Computed values

Task: estimate the PBEsol on r2SCAN+rVV10 geometries result for a shorted capacitor of polar (Pca21) HfO2 (111) between Ru(0001) electrodes (6 cation planes thick, hcp Ru strained to fit the film, abrupt single-domain model, polarization counted from cubic fluorite, with 1/2 O removed for each outermost cation at its top interface, at the top electrode) (remark: the same calculation in r2SCAN+rVV10 missed its lab check; includes any change in the interface's bonding).
Answer: change in electron Schottky barrier height on polarization reversal (P away from minus toward the electrode) 0.08 eV

Task: estimate the r2SCAN+rVV10 result for a shorted capacitor of tetragonal (P4mm) BaTiO3 (001) between Ru(0001) electrodes (11 cation planes thick, ending in BaO, hcp Ru strained to fit the film, single domain) (remark: this method missed its lab check; an interface reacted; includes any change in the interface's bonding).
Answer: change in electron Schottky barrier height on polarization reversal (P away from minus toward the electrode) -0.18 eV and eff. screening length -0.022 Å

Task: estimate the r2SCAN+rVV10 result for a shorted capacitor of polar (Pca21) HfO2 (001) between Ti-ended TiN(111) electrodes (8 cation planes thick, rock-salt TiN strained to fit the film, abrupt single-domain model, polarization counted from cubic fluorite, with 1 O added for each outermost cation at its top interface, at the bottom electrode) (remark: this method missed its lab check; includes any change in the interface's bonding).
Answer: change in electron Schottky barrier height on polarization reversal (P away from minus toward the electrode) -0.19 eV and eff. screening length -0.017 Å

Task: estimate the PBEsol with a finer k-mesh on r2SCAN+rVV10 geometries result for a polar o-phase (Pca21) Hf0.5Zr0.5O2 (001) layer between two grounded Si-terminated CoSi2 (001) contacts (8 cation planes thick, ordered alloy, fluorite-type CoSi2 strained to fit the film, abrupt single-domain model, polarization counted from cubic fluorite, with 1/2 O added and 1/2 H added for each outermost cation at its top interface, at the bottom electrode) (remark: the same calculation in r2SCAN+rVV10 missed its lab check; the electrode is strained by up to 5.1%; an electrode reconstructed; electrons in the film probably pin an interface's barrier; includes any change in the interface's bonding).
Answer: change in electron Schottky barrier height on polarization reversal (P away from minus toward the electrode) -0.25 eV

Task: estimate the LDA on r2SCAN+rVV10 geometries result for an orthorhombic (Pca2_1) Hf0.5Zr0.5O2(001) ferroelectric capacitor with W(110) electrodes at zero bias (8 cation planes thick, ordered alloy, bcc W strained to fit the film, abrupt single-domain model, polarization counted from cubic fluorite, with Zr in place of all the outermost cations at its top interface, at the bottom electrode) (remark: the same calculation in r2SCAN+rVV10 missed its lab check; includes any change in the interface's bonding).
Answer: change in electron Schottky barrier height on polarization reversal (P away from minus toward the electrode) -0.44 eV

Task: estimate the LDA on r2SCAN+rVV10 geometries result for a short-circuited IrAl(001)/Zn0.67Mg0.33O(0001)/IrAl(001) capacitor with a wurtzite film and Ir-terminated electrodes (8 cation planes thick, ordered alloy with zigzag chains of the rarer cation, CsCl-type IrAl strained to fit the film, abrupt single-domain model) (remark: the same calculation in r2SCAN+rVV10 missed its lab check; the electrode is strained by up to 6.2%; a band edge is near the Fermi level in r2SCAN+rVV10, so carriers may spill into the film; includes any change in the interface's bonding).
Answer: change in electron Schottky barrier height on polarization reversal (P away from minus toward the electrode) -0.73 eV

Task: estimate the TASK on r2SCAN+rVV10 geometries result for a wurtzite-phase Al0.67Sc0.33N (0001) layer between two grounded Ru (0001) contacts (8 cation planes thick, ordered alloy with zigzag chains of the rarer cation, hcp Ru strained to fit the film, abrupt single-domain model, with 2/3 N added for each outermost cation at its top interface, at the bottom electrode) (remark: the same calculation in r2SCAN+rVV10 missed its lab check; includes any change in the interface's bonding).
Answer: change in electron Schottky barrier height on polarization reversal (P away from minus toward the electrode) -0.20 eV

Task: estimate the r2SCAN+rVV10 result for a shorted capacitor of polar (Pca21) Hf0.5Zr0.5O2 (001) between Mo(110) electrodes (8 cation planes thick, ordered alloy, bcc Mo strained to fit the film, abrupt single-domain model, polarization counted from cubic fluorite, with 1/2 O removed and 1/2 F added for each outermost cation at its top interface, at the top electrode) (remark: this method missed its lab check; includes any change in the interface's bonding).
Answer: change in electron Schottky barrier height on polarization reversal (P away from minus toward the electrode) -0.14 eV and eff. screening length -0.011 Å

Q: What does RPBE on r2SCAN+rVV10 geometries give for a shorted capacitor of polar (Pca21) Hf0.5Zr0.5O2 (111) between Ru(0001) electrodes (6 cation planes thick, ordered alloy, hcp Ru strained to fit the film, abrupt single-domain model, polarization counted from cubic fluorite, with Pt in place of the metal of the electrode's first plane at its top interface, at the top electrode) (remark: the same calculation in r2SCAN+rVV10 missed its lab check; includes any change in the interface's bonding)?
A: The change in electron Schottky barrier height on polarization reversal (P away from minus toward the electrode) is 0.21 eV.

Task: estimate the PBEsol on r2SCAN+rVV10 geometries result for (001)-oriented polar orthorhombic Hf0.5Zr0.5O2 (space group Pca2_1) between short-circuited oxygen-terminated IrO2(100) electrodes (8 cation planes thick, ordered alloy, rutile IrO2 strained to fit the film, abrupt single-domain model, polarization counted from cubic fluorite, with 1 O added for each outermost cation at its top interface, at the bottom electrode) (remark: the same calculation in r2SCAN+rVV10 missed its lab check; carriers spilled into the film in r2SCAN+rVV10, so barriers and fields reflect a pinned band edge, not the interface; includes any change in the interface's bonding).
Answer: change in electron Schottky barrier height on polarization reversal (P away from minus toward the electrode) 1.73 eV

Q: What does PBEsol with a finer k-mesh on r2SCAN+rVV10 geometries give for a metal-ferroelectric-metal stack of (001)-oriented P4mm PbTiO3 and Au(001) electrodes at zero bias (17 cation planes thick, ending in PbO, fcc Au strained to fit the film, abrupt single-domain model) (remark: the same calculation in r2SCAN+rVV10 missed its lab check; the electrode is strained by up to 5.7%; includes any change in the interface's bonding)?
A: The change in electron Schottky barrier height on polarization reversal (P away from minus toward the electrode) is 1.06 eV.

Task: estimate the RPBE on r2SCAN+rVV10 geometries result for a short-circuited TiN(111)/Al0.67Sc0.33N(0001)/TiN(111) capacitor with a wurtzite film and Ti-terminated electrodes (8 cation planes thick, ordered alloy with zigzag chains of the rarer cation, rock-salt TiN strained to fit the film, single domain, with 1/3 O added for each outermost cation at its top interface, at the top electrode) (remark: the same calculation in r2SCAN+rVV10 missed its lab check; the electrode is strained by up to 5.6%; an interface reacted; sensitive to spin; carriers spilled into the film in r2SCAN+rVV10, so barriers and fields reflect a pinned band edge, not the interface; includes any change in the interface's bonding).
Answer: change in electron Schottky barrier height on polarization reversal (P away from minus toward the electrode) -1.65 eV

Task: estimate the PBEsol on r2SCAN+rVV10 geometries result for (001)-oriented polar orthorhombic ZrO2 (space group Pca2_1) between short-circuited titanium-terminated TiN(111) electrodes (8 cation planes thick, rock-salt TiN strained to fit the film, abrupt single-domain model, polarization counted from cubic fluorite, with 1/2 H added for each outermost cation at its top interface, at the bottom electrode) (remark: the same calculation in r2SCAN+rVV10 missed its lab check; a band edge is near the Fermi level in r2SCAN+rVV10, so carriers may spill into the film; electrons in the film probably pin an interface's barrier; includes any change in the interface's bonding).
Answer: change in electron Schottky barrier height on polarization reversal (P away from minus toward the electrode) 0.51 eV

Q: What does r2SCAN+rVV10 give for (001)-oriented polar orthorhombic Hf0.5Zr0.5O2 (space group Pca2_1) between short-circuited boron-terminated ZrB2(0001) electrodes (8 cation planes thick, ordered alloy, AlB2-type ZrB2 strained to fit the film, abrupt single-domain model, polarization counted from cubic fluorite) (remark: this method missed its lab check; includes any change in the interface's bonding)?
A: The change in electron Schottky barrier height on polarization reversal (P away from minus toward the electrode) is -0.80 eV and the eff. screening length is -0.054 Å.

Task: estimate the PBEsol with a finer k-mesh on r2SCAN+rVV10 geometries result for a short-circuited TiN(111)/AlN(0001)/TiN(111) capacitor with a wurtzite film and Ti-terminated electrodes (8 cation planes thick, rock-salt TiN strained to fit the film, abrupt single-domain model, with 1 N added for each outermost cation at its top interface, at the bottom electrode) (remark: the same calculation in r2SCAN+rVV10 missed its lab check; an electrode reconstructed; includes any change in the interface's bonding).
Answer: change in electron Schottky barrier height on polarization reversal (P away from minus toward the electrode) -0.34 eV

Task: estimate the RPBE on r2SCAN+rVV10 geometries result for a shorted capacitor of wurtzite AlN (0001) between HfN(110) electrodes (8 cation planes thick, rock-salt HfN strained to fit the film, abrupt single-domain model) (remark: the same calculation in r2SCAN+rVV10 missed its lab check; includes any change in the interface's bonding).
Answer: change in electron Schottky barrier height on polarization reversal (P away from minus toward the electrode) 1.02 eV